Computed values

crystal  symmetry  case  theory  remark  result
Au2Sr2Sb  P4/mbm  -  SOGGA  -  volume per atom 26 A^3/atom
MoZrHfSi2  Cmmm  -  OFR2  -  volume per atom 17 A^3/atom
Ga2Ba4O  P21/m  neutral gallium vacancy (7-fold site), 28-site supercell  DFT (r2SCAN)  -  mean outward relaxation of the nearest neighbours around the defect 0.216 angstrom; maximum atomic displacement in the host lattice 0.328 angstrom
sodium permanganate  P21/c  neutral oxygen vacancy (site 4 of 4), 24-site supercell  DFT (r2SCAN)  -  computed widest gap in the density of states around E_F 1.282 eV; computed highest occupied to lowest unoccupied eigenvalue gap 0.362 eV
AgPdZrMg (110) surface  F-43m  thickness t = 13.9 Å  EAM (force field)  -  E_surf 1.2 J/m2
Sn7MgO8  I4mm  tin-site aluminum (site 4 of 7), 1-in-14 replacement  HSE06+D3(BJ)  -  computed highest occupied to lowest unoccupied eigenvalue gap 0.000 eV
PdRh6Ir  P4/mmm  palladium-site nickel, 1-in-4 replacement  DFT (PBEsol)  -  density of states within about 0.4 eV of the Fermi energy 1.304 states/eV per atom
Pt4SSe5Te2  P3m1  Cl substituting for Se (site 1 of 5), 1 in 15  rVV10  -  substitution energy E_sub 0.0 eV
Zn2Pt9Hf  P4/mmm  neutral platinum vacancy (site 4 of 4), 24-atom simulation cell, with respect to the elemental phases  DFT (r2SCAN)  -  E_form 1.7 eV
NiY6I10  P-1  -  DFT (PBEsol)  -  computed widest gap in the density of states around E_F 1.620 eV; computed highest occupied to lowest unoccupied eigenvalue gap 0.305 eV
Al2Ga2Rh3  R-3m  aluminum-site tin, 1-in-8 replacement  DFT (PBEsol)  -  density of states within about 0.4 eV of the Fermi energy 0.403 states/eV per atom
Rh3Bi2Se2  C2/m  -  BLYP  doubtful: it includes the strain energy of another functional's geometry  enthalpy of formation -0.2 eV per atom
lutetium fluoride  Pm-3m  neutral interstitial fluorine, 32-site supercell  DD-r2SCANH  doubtful  computed widest gap in the density of states around E_F 8.512 eV
CTa2  -  (11-20) thin film, ≈8 Å thick, Ta → Cr substitution at the outermost Ta sites  DFT (PBEsol)  -  density of states within about 0.2 eV of the Fermi energy 0.667 states/eV per atom; spin polarisation near the Fermi level -0.29 %; largest atomic spin magnetic moment 1.499 μB
Al9Ag2Ca3  C2/m  neutral calcium vacancy (12-fold site), 28-atom simulation cell, with respect to the elemental phases  MS-PBEl  doubtful: it includes the strain energy of another functional's geometry  E_form 2.6 eV
monoclinic NiMnLa2O6  -  -  hybrid DFT (HSE06)  -  volume per atom 12 A^3/atom
ordered Sr0.5Ca0.5CuCl4  I422  -  vdW-DF2  -  density of states within about 0.4 eV of the Fermi energy 0.204 states/eV per atom; spin polarisation near the Fermi level -0.15 %; largest atomic spin magnetic moment 0.477 μB
InCuAu3 (100) surface  Pmmn  thickness t = 8.3 Å  vdW-DF-cx  doubtful: it includes the strain energy of another functional's geometry  E_surf 1.1 J/m2
Sn4SbAs2  I-42m  -  PET-OMat-S (machine-learned potential)  -  enthalpy of formation 0.0 eV per atom
K2MgH4  I4/mmm  (001) surface, 13.4 Å film  hybrid DFT (HSE06)  -  E_vac − E_CBM 0.7 eV
Al5IrHf  P4/mmm  neutral antisite hafnium on the iridium sublattice, 56-atom simulation cell, with respect to the elemental phases  optB88-vdW  doubtful: it includes the strain energy of another functional's geometry  E_form 4.8 eV
L21 Co2MnGe  -  cobalt-site chromium, 1-in-16 replacement  DFT (r2SCAN)  doubtful  density of states within about 0.4 eV of the Fermi energy 0.298 states/eV per atom; spin polarisation near the Fermi level 69.98 %; total spin moment m_s of the cell 37.05 μB; largest atomic spin magnetic moment 3.283 μB
Cu10Ni3Co3  Cmmm  -  rMS-RPBEl  doubtful: it includes the strain energy of another functional's geometry  enthalpy of formation 0.1 eV per atom
Al2PdFe2B2  Cmmm  -  DFT (PBEsol)  -  net magnetic moment μ 0.3 μ_B/atom